{"formula": "Pt2Ti2Y", "sg": "I4/mmm", "xc": "r2SCAN meta-GGA", "mean Bader charge (Y) [e]": 1.74, "mean Bader charge (Ti) [e]": 1.40, "mean Bader charge (Pt) [e]": -2.27}
{"formula": "Ag4Mg4Ca3", "sg": "Immm", "xc": "r2SCAN meta-GGA", "unscreened plasma energy of free electrons [eV]": 4.58, "least unscreened plasma energy over polarisations [eV]": 4.09, "lowest plasmon [eV]": 9.02, "plasmonic quality −ε1/ε2 at 633 nm": 2.1, "sunlight absorbed by an opaque piece [%]": 19, "daylight through a 10 nm film [%]": 43}
{"formula": "SrPt5P2", "sg": "Immm", "xc": "r2SCAN meta-GGA", "electrons per atom (filled shells, Pt 5d)": 8.9, "band centre from the Fermi level (filled shells, Pt 5d) [eV]": -3.78, "electrons per atom (filled shells, P 3p)": 3.6, "band centre from the Fermi level (filled shells, P 3p) [eV]": -5.78}
{"formula": "ZnNiSr", "sg": "P-6m2", "xc": "r2SCAN meta-GGA", "plasma frequency [eV]": 4.77, "rms Fermi velocity [×10⁵ m/s]": 6.43, "resistivity times mean free path [×10⁻¹⁶ Ω m²]": 14.5, "lowest plasma frequency [eV]": 3.69, "highest plasma frequency [eV]": 5.23, "resistivity times mean free path along best axis [×10⁻¹⁶ Ω m²]": 12.4}